Simulation summary

Crystal & Symmetry & Case & Functional & Result \\
\hline
wurtzite AlN & P63mc & Pt on Al's site, charge 0, spin 3/2, about C3v symmetry, nucleus: N with 4 Al at 1.88 to 1.90 Å, 4.8 Å from the atom with the most spin, mean of 9 alike & PBEsol on HSE06 geometries & ¹⁴N isotropic hyperfine coupling constant 0.77 MHz; ¹⁴N dipolar HFCC A$_{dip}$ (A∥ = A$_{iso}$ + 2A_dip) 0.31 MHz; ¹⁴N quadrupole coupling constant e²qQ/h -0.12 MHz; spin density integrated over the atom's Voronoi cell 0.015 electrons \\
β-Si$_3$N$_4$ & - & Si-site Ir, charge 0, spin 1/2, about Cs symmetry, nucleus: N with 2 Si at 1.73 Å and 1 Ir at 2.03 Å, 2.03 Å from the atom with the most spin & DD-PBE0 on HSE06 geometries & ¹⁴N isotropic hyperfine coupling constant -0.22 MHz; ¹⁴N dipolar HFCC A$_{dip}$ (A∥ = A$_{iso}$ + 2A_dip) 2.73 MHz; ¹⁴N quadrupole coupling constant e²qQ/h -3.33 MHz; spin density integrated over the atom's Voronoi cell 0.049 electrons \\
c-BN & - & pair made of B-site C and N-site C, charge +1, spin 1/2, about Cs symmetry, nucleus: N with 4 B at 1.53 to 1.58 Å, 2.65 Å from the atom with the most spin & HSE & ¹⁴N isotropic hyperfine coupling constant 1.39 MHz; ¹⁴N dipolar HFCC A$_{dip}$ (A∥ = A$_{iso}$ + 2A_dip) 2.16 MHz; ¹⁴N quadrupole coupling constant e²qQ/h 0.40 MHz; EFG asymmetry parameter η 0.50; spin density integrated over the atom's Voronoi cell 0.031 electrons; PAW-sphere s spin population of the atom 0.001 electrons \\
GaN & - & pair made of Ga-site B and Ga-site Mn, charge 0, spin 2, about C1 symmetry, nucleus: N with 3 Ga at 1.92 to 1.94 Å and 1 Mn at 2.00 Å, 2.0 Å from the atom with the most spin & HSE & ¹⁴N isotropic hyperfine coupling constant 2.42 MHz; ¹⁴N dipolar HFCC A$_{dip}$ (A∥ = A$_{iso}$ + 2A_dip) -0.64 MHz; ¹⁴N quadrupole coupling constant e²qQ/h -0.96 MHz; EFG asymmetry parameter η 0.29; spin density integrated over the atom's Voronoi cell 0.042 electrons; PAW-sphere s spin population of the atom 0.003 electrons \\